Computed values

| crystal | space group | system | functional | remark | result |
|---|---|---|---|---|---|
| Ag7Al | I4/mmm, #139 | - | PET-OMat-S (machine-learned potential) | without LO-TO splitting | maximum zone-center phonon frequency (no LO-TO splitting) 183 cm-1 |
| Ti12ZnGa3 | P4/mmm | neutral Ti vacancy (site 2 of 5), 32-atom cell, from the pure elements | SOGGA | doubtful: it includes the strain energy of another functional's geometry | formation enthalpy 2.12 eV |